Simulation summary

the aqueous cleavage of the Sn-O bond of Sn(OH)3-OSn(OH)3 (a cluster model of SnO2) by HF2⁻, 3 further explicit waters, etchant at 1 mol/L, a path on which the metal first binds the new group; LC-ωPBE-D3(BJ)/SMD//B3LYP-D4 (remark: this method missed its lab check; the metal has fewer neighbors than in many solids, so may react far more easily than its film; the metal may hold too few waters; ωB97M-V's barriers on metals are below measured ones; forms with a further bridge, which can be much lower, were left out); ΔG‡ at 25 °C (maximum rise in G from the reactants or any prior minimum) 44.6 kJ/mol; log₁₀(k$_{TST}$/s⁻¹) per bond (25 °C, [etchant] = 1 M) 5.0
aqueous cleavage of the Si-H bond of Si(OSiH3)3-H (a cluster model of silicon's native oxide) by water (helped by HF), 3 further explicit waters, etchant at 1 mol/L, an alternative to the lowest path found, associative path; PBE0-D3(BJ)/SMD//B3LYP-D4 (remark: this method missed its lab check); ΔG‡ at 25 °C (maximum rise in G from the reactants or any prior minimum) 124.9 kJ/mol
aqueous cleavage of the Si-Si bond of SiH3-SiH3 (a cluster model of silicon) by water (helped by NH3), 3 further explicit waters, etchant at 1 mol/L, associative path; DLPNO-CCSD(T)/CBS//B3LYP-D4 plus ωB97M-V/SMD solvation (remark: this method missed its lab check); ΔG‡ at 25 °C (maximum rise in G from the reactants or any prior minimum) 92.8 kJ/mol; log₁₀(k$_{TST}$/s⁻¹) per bond (25 °C, [etchant] = 1 M) -3.5
Ga(OH)$_2$(H$_2$O)-OGa(OH)$_2$(H$_2$O) + HF$_2$⁻ + NH$_4$⁺ reaction (aqueous, Ga-O cleavage, Ga$_2$O$_3$ cluster model), 3 further explicit waters, etchant at 1 mol/L, its parts already together, a path on which the metal first binds the new group; ωB97M-V/C-PCM//B3LYP-D4 (remark: this method missed its lab check; the metal has fewer neighbors than in many solids, so may react far more easily than its film; the metal may hold too few waters; ωB97M-V's barriers on metals are below measured ones; forms with a further bridge, which can be much lower, were left out); ΔG‡ at 25 °C (maximum rise in G from the reactants or any prior minimum) 28.1 kJ/mol; base-10 logarithm of the per-bond Eyring rate in s⁻¹ at 25 °C and a pre-associated etchant concentration of 1 mol L⁻¹ 7.9
HF attack on a SiF$_3$-GeH$_3$ cluster representing SiGe with Si–Ge bond rupture in aqueous medium, 3 further explicit waters, etchant at 1 mol/L, associative path; r2SCAN-D4/SMD//B3LYP-D4 (remark: this method missed its lab check; a lower path may exist; ωB97M-V's barriers for Ge and SiGe are far above those from measured etch rates); ΔG‡ at 25 °C (maximum rise in G from the reactants or any prior minimum) 77.9 kJ/mol; log₁₀(k$_{TST}$/s⁻¹) per bond (25 °C, [etchant] = 1 M) -0.9
aqueous-phase hydrolysis of the Si-N linkage by H$_3$O⁺ in the Si(OH)$_3$-NHSi(CH$_3$)$_3$ cluster representing SiCN, 3 further explicit waters, etchant at 1 mol/L, associative path; ωB97M-V/SMD//B3LYP-D4 (remark: this method missed its lab check; ωB97M-V's Si-N barriers are far below those from measured etch rates); ΔG‡ at 25 °C (maximum rise in G from the reactants or any prior minimum) 40.4 kJ/mol; log₁₀(k$_{TST}$/s⁻¹) per bond (25 °C, [etchant] = 1 M) 5.7; log10 of the dilute-limit bimolecular TST rate constant per bond in M⁻¹ s⁻¹ at 25 °C 5.7
Ge–S oxidation by H$_2$O$_2$(aq) in GeS$_2$ modeled as the GeH$_2$(OH)-SGeH$_3$ cluster, 3 further explicit waters, etchant at 1 mol/L, multistep oxidation; r2SCAN-D4/SMD//B3LYP-D4 (remark: this method missed its lab check; leaves out a competing branch in which the oxidant splits; B3LYP-D4 and ωB97M-V disagree, so the saddle may be misplaced); ΔG‡ at 25 °C (maximum rise in G from the reactants or any prior minimum) 90.2 kJ/mol; log₁₀(k$_{TST}$/s⁻¹) per bond (25 °C, [etchant] = 1 M) -3.0
Si-Si bond cleavage by aqueous OH⁻ in the Si(OSiH$_3$)(SiH$_3$)$_2$-SiH$_3$ cluster model of silicon beneath its native oxide, 3 further explicit waters, etchant at 1 mol/L, associative path; LC-ωPBE-D3(BJ)/SMD//B3LYP-D4 (remark: this method missed its lab check; rough, as its top isn't a saddle); ΔG‡ at 25 °C (maximum rise in G from the reactants or any prior minimum) 52.8 kJ/mol; log₁₀(k$_{TST}$/s⁻¹) per bond (25 °C, [etchant] = 1 M) 3.5
the aqueous cleavage of the Si-Cl bond of SiH3-Cl by HF2⁻, 3 further explicit waters, etchant at 1 mol/L, associative path; r2SCAN-D4/SMD//B3LYP-D4 (remark: this method missed its lab check; rough, as its top isn't a saddle); ΔG‡ at 25 °C (maximum rise in G from the reactants or any prior minimum) 23.5 kJ/mol; log₁₀(k$_{TST}$/s⁻¹) per bond (25 °C, [etchant] = 1 M) 8.7
the aqueous cleavage of the Si-O bond of Si(OSiH3)2(CH3)-OSiH3 (a cluster model of a low-k organosilicate) by water (helped by H3PO4), 3 further explicit waters, etchant at 1 mol/L, an alternative to the lowest path found, direct path with no adduct; LC-ωPBE-D3(BJ)/SMD//B3LYP-D4 (remark: this method missed its lab check); ΔG‡ at 25 °C (maximum rise in G from the reactants or any prior minimum) 99.0 kJ/mol
Si-N hydrolysis in Si(OSiH$_3$)$_2$(OH)-NHSiH$_3$ (SiON cluster model, aqueous, H$_3$PO$_4$-assisted), 3 further explicit waters, etchant at 1 mol/L, associative path; r2SCAN-D4/SMD//B3LYP-D4 (remark: this method missed its lab check; ωB97M-V's Si-N barriers are far below those from measured etch rates); ΔG‡ at 25 °C (maximum rise in G from the reactants or any prior minimum) 58.3 kJ/mol; log₁₀(k$_{TST}$/s⁻¹) per bond (25 °C, [etchant] = 1 M) 2.6
cleavage of the Si–N bond of Si(OH)$_2$-NH in cyclic Si(OH)$_2$NH(SiH$_2$NH), a cluster model for silicon nitride, by aqueous HF$_2$⁻, 3 further explicit waters, etchant at 1 mol/L, associative path; DLPNO-CCSD(T)/CBS//B3LYP-D4 plus ωB97M-V/SMD solvation (remark: this method missed its lab check; ωB97M-V's Si-N barriers are far below those from measured etch rates); ΔG‡ at 25 °C (maximum rise in G from the reactants or any prior minimum) 47.4 kJ/mol; log₁₀(k$_{TST}$/s⁻¹) per bond (25 °C, [etchant] = 1 M) 4.5